First-principles data

| crystal | space group | system | theory | remark | result |
|---|---|---|---|---|---|
| gaseous SnCl2(OH)2 | - | name: dichlorodihydroxotin | ωB97X-D3(BJ) | - | Sn Hirshfeld charge 0.70 e; Hirshfeld charge q(Cl) per atom -0.17 e; charge on each hydroxyl ligand (Hirshfeld) -0.18 e |
| amorphous TiO$_{2}$ with 4.1×10¹⁴ OH/cm² | - | MoO2Cl2 adsorbed on a full inhibitor layer of butylphosphonic acid (bound by BuPO3H2 + OH* → PC4H10O3* + H2O; 3.4 per nm²), less one molecule per cell,, A = 1.46 nm² per cell | transition-state theory on ωB97M-V//r2SCAN+rVV10 | not checked against measurements; one patch of a glass that a learned potential made; the reference layer relaxed to a lower form; with estimated vibrations | Arrhenius activation energy E$_{a}$,des for desorption of the intact molecule, T = 400 °C 0.80 eV; log10 of the molecular desorption rate constant in s⁻¹ at 250 °C 10.1; log10 of the molecular desorption rate constant in s⁻¹ at 400 °C 11.9; log10 of the molecular desorption rate constant in s⁻¹ at 550 °C 13.0 |
| gaseous Al(CH2CHCH2)(CH3)2 | - | - | ωB97X-D3(BJ) | - | dipole moment 0.70 D |
| W(110) (clean) vs. a-SiO$_{2}$ (4.1 OH nm⁻²) | - | initial uptake of trimethylaluminium with no inhibitor, precursor pressure at the surface 10 Pa | transition-state theory on rev-vdW-DF2//r2SCAN+rVV10 (no better than guessing on published processes) | this method missed its lab check on sticking probabilities; first steps on ideal surfaces, not a film's selectivity; one patch of a glass that a learned potential made; the slab has a lower form; this approach missed its lab check on selectivity; uptake on W(110) may be too high | log10 of the uptake rate ratio of W(110) to SiO$_{2}$ at 150 °C 0.0; log10 of the uptake rate ratio of W(110) to SiO$_{2}$ at 250 °C 0.0; log10 of the uptake rate ratio of W(110) to SiO$_{2}$ at 350 °C 0.0 |
| 3-atom Ir nanocluster on the (101) face of α-cristobalite SiO$_{2}$ carrying 2.4 Me3SiO groups/nm² and 2.4 OH groups/nm² | - | lowest-energy non-flat-lying structure | r2SCAN+rVV10 | may include a change of the surface itself; an atom lies within the surface | closest Ir···Ir contact within the cluster 2.36 Å; nearest-neighbour distance to surface H 2.03 Å; total Bader charge of the cluster 0.00 e; net spin magnetization of the cluster by Hirshfeld partitioning 2.9 μ_B; cluster–support adhesion energy, E$_{adh}$ (gas-phase cluster fixed in the adsorbed geometry as reference, positive for binding) 2.65 eV |
| cyclo-C(CCH)CCHCHCH adsorbed on the Al/Ni-terminated NiAl(110) surface | - | - | RPBE//rev-vdW-DF2 | the same calculation in rev-vdW-DF2 missed its lab check | formation energy referenced to gas-phase CH$_{4}$ and H$_{2}$ 11.13 eV |
| clean GaSb(110) | - | reaction Sn (adatom) + Ga (top layer) → Sn (top layer) + Ga (adatom) (an adatom's exchange into the top layer), 1.58 nm² cell | RPBE//r2SCAN+rVV10 | not checked against measurements | E$_{act}$ 0.95 eV; reverse activation energy 1.11 eV |
| Si dangling bond (back-bonded to two Ge and one O) near the HfO$_{2}$/SiO$_{2}$/Si$_{0.75}$Ge$_{0.25}$(001) interface with Si$_{0.75}$Ge$_{0.25}$ strained to Si | - | 0.4 Å into the Si0.75Ge0.25 from interface 4, the lower (001) face of Si0.75Ge0.25 against SiO2, total charge 0, reaction: Si-H + NH3 → Si-NH2 + H2 | r²SCAN | one path at one site in one model; the products have a lower arrangement; only H's modes are counted; not checked against measurements | zero-point energy contribution to the forward reaction barrier for hydrogen (¹H) -0.188 eV; forward-barrier shift from zero-point motion with deuterium -0.133 eV; change in reverse barrier height due to zero-point energy, H case -0.011 eV; zero-point energy correction to the reverse barrier for deuterium -0.008 eV; zero-point energy correction to the reaction energy, with hydrogen -0.177 eV; reaction-energy shift from zero-point motion for ²H -0.125 eV |
| clean (100) surface of TiN | - | butylphosphonic acid adsorbed, A = 1.16 nm² per cell | r2SCAN+rVV10 | not checked against measurements; the adsorbed molecule has all but reacted | E$_{ads}$ of the molecule (negative = bound) -1.80 eV |
| amorphous In-Ga-Zn-O (In:Ga:Zn = 4:2:3) | - | Ga atom (bonded to 4 O at 1.81 to 1.90 Å), defect-free, melt-quenched sample 6 | LAK on r2SCAN geometries | such values missed their lab check; a learned potential made the glass; the sign means little, as η is near 1 | ⁷¹Ga quadrupole coupling C_Q (eQV_zz/h) -19.1 MHz |
| InSb | F$\bar{4}$3m, no. 216 | coherent (111) twin boundary, rotation twin | PBEsol on r2SCAN geometries | - | electron potential energy discontinuity at the fault, positive if higher on the cation-face side -0.001 eV |
| the gas-phase reaction AlCl2(OtBu) → AlCl2(OH) + Me2C=CH2 | - | - | r2SCAN-D4//PBE0-D3(BJ) | not checked against measurements | single-step enthalpy barrier at 298 K 209.9 kJ/mol |
| amorphous In-Zn oxide (In:Zn = 1:5) | - | In atom (with a share of the trapped electrons; neighbours O at 2.09, 2.22, 2.23 and 2.31 Å; nearest metal In at 2.80 Å; 2.11 Å from the defect) at an O vacancy holding one H (charge -1; as H on metal; the missing O was bonded to 3 In; nearest metals In at 2.1 Å, In at 2.1 Å, In at 2.3 Å, In at 3.5 Å and Zn at 3.5 Å) | r²SCAN | not checked against measurements; a learned potential made the glass; it may ionize in a larger cell; metals trap two of the electrons, and in HSE06 such forms are almost never as stable as charge +1; without the cell's charged background, about 0.2 eV higher per unit of positive charge; with the core hole its sign may differ | In 1s BE shift (initial state only) vs. mean In BE of the defect-free film 0.00 eV; defect-induced initial-state shift in the In 1s binding energy of the same atom 0.10 eV |
| InF3(01-12) | - | reaction In(CH3)3* → In vacancy + In(CH3)3(g) at a top In atom (originally bonded to 6 F), 1.17 nm² cell | ωB97M-V//r2SCAN+rVV10 | not checked against measurements; a state may be metastable | etch product desorption energy 1.76 eV |
| bare monoclinic HfO$_{2}$(001) substrate | - | ordered monolayer of the carboxylic acid C11H5F17O2 (R-COOH → RCOO* + H*, R = 1H,1H,2H,2H-perfluorodecyl, H* on a surface anion), Γ = 2.53 molecules nm⁻², 2/cell | r2SCAN+rVV10 on rev-vdW-DF2 geometries | not checked against measurements; includes a rearrangement of the surface | ΔE$_{rxn}$ per molecule (vs uncoated surface + gas, negative if favourable) -3.78 eV |
| the reaction MoO2I2* + Zn* → MoO2I* + ZnI* on Mo(110) | - | - | harmonic transition-state theory on optB88-vdW//rev-vdW-DF2 | the same calculation in rev-vdW-DF2 missed its lab check on barriers; the barrier may be too low, as DFT didn't follow the whole path | 200 °C forward rate constant per site at unit coverages, log10(k/s⁻¹) 2.0; 300 °C forward rate constant per site at unit coverages, log10(k/s⁻¹) 3.9; 400 °C forward rate constant per site at unit coverages, log10(k/s⁻¹) 5.2 |
| InGaZnO$_{4}$ with an amorphous structure | - | O atom (bonded to 2 In and 2 Zn; 3.32 Å from the defect) at interstitial H (charge -1; as a hydroxyl; nearest metals Ga at 2.4 Å, Ga at 2.5 Å, Zn at 2.8 Å, Ga at 2.9 Å and Ga at 3.1 Å) | r²SCAN | such values missed their lab check; a learned potential made the glass; metals trap two of the electrons, and in HSE06 such forms are almost never as stable as charge +1 | ¹⁷O QCC (C_Q) 2.30 MHz; η$_{Q}$ 0.81 |
| Be-doped monoclinic HfO$_{2}$ (P21/c) with Be on 3.12% of cation sites and charge-compensating vacancies on 1.56% of O sites | - | epitaxial constraint: polar phase (001), biaxial strain +2%, orientation of lowest energy for this phase, 1 SQS, Hf$_{31}$BeO$_{63}$ | r²SCAN | not checked against measurements | shortest pseudocubic lattice parameter 5.107 Å; intermediate pseudocubic lattice parameter 5.146 Å; longest edge of the pseudocubic cell 5.353 Å |
| gaseous BaH | - | name: barium monohydride | ωB97X-D3(BJ) | - | Ba-H internuclear distance 2.231 Å |
| reaction 5 Al(C2H5)3(g) + TaF5(g) → Ta(s) + 5 Al(C2H5)2F(g) + 5/2 C2H4(g) + 5/2 C2H6(g) | - | - | optB88-vdW//rev-vdW-DF2 | this method missed its lab check, putting depositions too far uphill | ΔE$_{el}$ for the reaction -1.38 eV; thermodynamic driving force as ΔG of reaction at 200 °C, each gas at 1 bar -4.18 eV; thermodynamic driving force as ΔG of reaction at 300 °C, each gas at 1 bar -4.75 eV; thermodynamic driving force as ΔG of reaction at 400 °C, each gas at 1 bar -5.30 eV |
| gas-phase reaction WO2I → WOI + O | - | - | PBE0-D3(BJ) | not checked against measurements | enthalpy of reaction at 298 K 662.5 kJ/mol; entropy change on reaction at a temperature of 298 K and a pressure of 1 bar 142 J/(mol K) |
| elementary step CH$_{3}$C(CH)CHC(CH$_{3}$)CH$_{2}$O* + * → CH$_{3}$C(C)CHC(CH$_{3}$)CH$_{2}$O* + H* on Ru(10$\bar{1}$1) | - | - | rev-vdW-DF2 | - | stretched C-H bond length in the TS geometry (bond breaking) 1.61 Å; ν$_{imag}$ of the transition state (magnitude, slab frozen) 798 cm^-1; q$_{Bader}$(ads) at the TS -1.12 e; zero-point energy contribution to the forward activation barrier -0.10 eV |
| Mo lattice-matched in-plane to an Mg(0001) substrate | - | 3 ML film | r2SCAN+rVV10 | - | work function 4.61 eV; nearest-neighbor distance from the first layer to substrate Mg 2.91 Å; magnitude of the Hirshfeld spin moment per top-layer atom 0.00 μ_B; d-band center of the top layer relative to the Fermi level 0.06 eV |
| AlH(CH3)Cl adsorbed on Al/Rh-terminated RhAl(110) | - | - | RPBE//rev-vdW-DF2 | the same calculation in rev-vdW-DF2 missed its lab check on binding energies | harmonic Gibbs free energy of adsorption at 10 Pa and 200 °C -0.57 eV; harmonic Gibbs free energy of adsorption at 10 Pa and 300 °C -0.30 eV; harmonic Gibbs free energy of adsorption at 10 Pa and 400 °C -0.05 eV |
| SiH$_{3}$Br* on Si-terminated NbSi$_{2}$(10$\bar{1}$2) | - | - | optB88-vdW//rev-vdW-DF2 | the same calculation in rev-vdW-DF2 missed its lab check | E$_{ads}$ (negative if bound) -0.85 eV; E$_{f}$ [SiH$_{4}$(g)/HBr(g)/H$_{2}$(g) reference] -1.61 eV |
| InMe3 adsorbed on Si0.5Ge0.5(100)-(2×1), with one Cl on each dimer atom | - | adsorbed without dissociation, 0.82/nm² | r2SCAN+rVV10 | partly dissociated, with a bond stretched by over 18%; one random arrangement of the alloy; at best metastable, as a reacted form is lower in r2SCAN+rVV10; a bond of the surface opens | deformation energy of the surface 1.98 eV; deformation energy of the adsorbate 2.25 eV; interaction energy between the deformed adsorbate and the deformed surface -4.80 eV; nonlocal vdW term of the adsorption energy -0.45 eV |
| OH-terminated a-MoO$_{3}$ (4.1 OH/nm²) as a model for molybdenum native oxide | - | H2 adsorbed, A = 1.46 nm² per cell | transition-state theory on r2SCAN+rVV10 | not checked against measurements; one patch of a glass that a learned potential made | log10 of the molecular desorption rate constant in s⁻¹ at 450 °C 13.1 |
| pristine W(110) | - | reaction Hf(NMe2)4 → C8H23HfN4* + H* (by C-H scission; Hf(NMe2)4 = tetrakis(dimethylamido)hafnium) at a full inhibitor layer of benzenethiol (bound by PhSH → C6H5* + S* + ½ H2; 2.0 per nm²), 1.48 nm² surface unit cell, gas-phase pressure of 10 Pa | transition-state theory on rev-vdW-DF2//r2SCAN+rVV10 | not checked against measurements; an unconfirmed saddle; with estimated vibrations | Arrhenius activation energy E$_{a}$ with the adsorbed state as initial state, T = 250 °C 0.41 eV; log10 k$_{fwd}$ (k$_{fwd}$ in s⁻¹, adsorbed reactant) at 250 °C 4.5; log10 of the reactive sticking coefficient at 250 °C -7.4 |
| SiHI adsorbed on Si-terminated ZrSi2(021) (axes c < a < b) | - | - | rev-vdW-DF2 | - | net adsorbate charge (Bader partitioning of the electron density) -0.13 e; work function shift on adsorption at 1 adsorbate per 0.92 nm² -0.03 eV; ω$_{max}$ of the adsorbate (harmonic) 2088 cm^-1 |
| loss of one Br atom from adsorbed AlBr$_{3}$ to the surface, forming AlBr$_{2}$* and Br*, on Al-terminated Al$_{3}$Ti(110) | - | - | harmonic transition-state theory on rev-vdW-DF2 | this method missed its lab check on barriers | log10 of the forward rate coefficient in s⁻¹ at 200 °C 11.6; log10 of the forward rate coefficient in s⁻¹ at 300 °C 11.7; log10 of the forward rate coefficient in s⁻¹ at 400 °C 11.9; log10 of the backward rate constant in site⁻¹ s⁻¹ at 300 °C and unit coverages 11.9; log10 of the reactive sticking coefficient at 300 °C 0.0 |
| gaseous GeF2Br | - | name: bromodifluorogermyl radical | binary-encounter-Bethe (BEB) theory on Hartree-Fock orbitals with an ωB97M-V threshold | not checked against measurements | total electron-impact ionization cross section at 100 eV 7.83 Å²; total electron-impact ionization cross section at 200 eV 6.48 Å²; total electron-impact ionization cross section at 500 eV 3.96 Å²; total electron-impact ionization cross section at 1000 eV 2.44 Å² |
| gas-phase reaction Al(C2H5)2I → Al(C2H5)(CH2)I + CH3 | - | - | CCSD(T)//PBE0-D3(BJ) | not checked against measurements | enthalpy of reaction at 298 K 340.9 kJ/mol |